We ran PBEsol on HSE06 geometries on an O vacancy with added 2 H (charge +3; spin moment 1 μB; 1.9 Å into the amorphous In3GaZn2O8 from the interface; nearest its centre are O at 1.1 Å, H at 1.2 Å and H at 1.3 Å) in a stack of a-Al2O3 on a-In3GaZn2O8 (remark: atoms' shifts narrowly missed their lab check; one small model of the interface; includes a wider rearrangement of the stack; the passivant doesn't stay bonded at the defect) and found that its initial-state In 3d binding energy shift due to the defect, for a single atom 2.8 Å from the defect centre is 1.20 eV, its initial-state In 3d binding energy shift due to the defect, for a single atom 3.2 Å from the defect centre is 0.59 eV, its initial-state In 3d binding energy shift due to the defect, for a single atom 3.4 Å from the defect centre is 0.70 eV, its initial-state O 1s binding energy shift due to the defect, for a single atom 3.4 Å from the defect centre is 0.83 eV, its initial-state O 1s binding energy shift due to the defect, for a single atom 3.5 Å from the defect centre is 0.46 eV and its initial-state Al 2p binding energy shift due to the defect, for a single atom 3.5 Å from the defect centre is 0.49 eV.

We ran PBEsol on HSE06 geometries on an O vacancy with added 2 F (charge 0; 1.5 Å into the amorphous InGaZnO4 from the interface; nearest its centre are F at 1.0 Å, Zn at 1.5 Å and F at 1.7 Å) in a stack of a-SiO2-coated a-InGaZnO4 (model structure 2) (remark: atoms' shifts narrowly missed their lab check; one small model of the interface; includes a wider rearrangement of the stack) and found that its initial-state In 3d binding energy shift due to the defect, for a single atom 3.5 Å from the defect centre is 0.26 eV, its initial-state O 1s binding energy shift due to the defect, for a single atom 3.7 Å from the defect centre is 0.19 eV, its initial-state O 1s binding energy shift due to the defect, for a single atom 4.0 Å from the defect centre is 0.17 eV, its initial-state Zn 2p binding energy shift due to the defect, for a single atom 4.1 Å from the defect centre is -0.17 eV, its initial-state O 1s binding energy shift due to the defect, for a single atom 4.4 Å from the defect centre is 0.23 eV and its initial-state Ga 2p binding energy shift due to the defect, for a single atom 4.6 Å from the defect centre is -0.20 eV.

When interstitial Ag (charge +1; 0.5 Å into the amorphous In3GaZn2O8 from the interface; nearest its centre are Ag at 0.0 Å, O at 2.2 Å and O at 2.2 Å) in a stack of a-HfO2 on a-In3GaZn2O8 is calculated with PBEsol on HSE06 geometries (remark: atoms' shifts narrowly missed their lab check; one small model of the interface; includes a wider rearrangement of the stack; atoms move off their sites), the initial-state In 3d binding energy shift due to the defect, for a single atom 3.1 Å from the defect centre is 0.12 eV, the initial-state O 1s binding energy shift due to the defect, for a single atom 3.2 Å from the defect centre is 0.13 eV, the initial-state Hf 4f binding energy shift due to the defect, for a single atom 3.2 Å from the defect centre is 0.04 eV and the initial-state O 1s binding energy shift due to the defect, for a single atom 3.3 Å from the defect centre is -0.05 eV.

We ran PBEsol on HSE06 geometries on an O vacancy with added N (charge +3; spin moment 2 μB; 2.7 Å into the amorphous InGaZnO4 from the interface; nearest its centre are N at 0.0 Å, O at 1.2 Å and Ga at 2.0 Å) in a stack of a-Al2O3 on a-InGaZnO4 (remark: atoms' shifts narrowly missed their lab check; one small model of the interface; includes a wider rearrangement of the stack; atoms move off their sites) and found that its initial-state In 3d binding energy shift due to the defect, for a single atom 3.1 Å from the defect centre is 0.81 eV, its initial-state ΔBE(O 1s) due to the defect (single atom, lower ΔBE of 2 site types 3.2 Å from defect center) is 0.40 eV, its change in O 1s binding energy on introducing the defect (initial-state model, single atom, higher in value of 2 kinds of site 3.2 Å from the defect centre) is 0.51 eV, its initial-state ΔBE(O 1s) due to the defect (single atom, lower ΔBE of 2 site types 3.3 Å from defect center) is 0.60 eV, its change in O 1s binding energy on introducing the defect (initial-state model, single atom, higher in value of 2 kinds of site 3.3 Å from the defect centre) is 1.39 eV and its initial-state Zn 2p binding energy shift due to the defect, for a single atom 3.4 Å from the defect centre is 0.22 eV.

We ran PBEsol on HSE06 geometries on an As vacancy (charge +1; 1.9 Å into the In0.5Ga0.5As from the interface; nearest its centre are In at 2.3 Å, Ga at 2.6 Å and In at 3.1 Å) in a stack of Al2O3 on cation-terminated In0.5Ga0.5As(001) (remark: atoms' shifts narrowly missed their lab check; one small model of the interface; the alloy is an ordered stand-in) and found that its initial-state In 3d binding energy shift due to the defect, for a single atom 2.3 Å from the defect centre is -0.08 eV, its initial-state Ga 2p binding energy shift due to the defect, for a single atom 2.6 Å from the defect centre is -0.66 eV, its initial-state In 3d binding energy shift due to the defect, for a single atom 3.1 Å from the defect centre is 0.49 eV, its initial-state O 1s binding energy shift due to the defect, for a single atom 3.2 Å from the defect centre is -0.06 eV, its initial-state Ga 2p binding energy shift due to the defect, for a single atom 3.2 Å from the defect centre is 0.46 eV and its initial-state O 1s binding energy shift due to the defect, for a single atom 3.4 Å from the defect centre is -1.34 eV.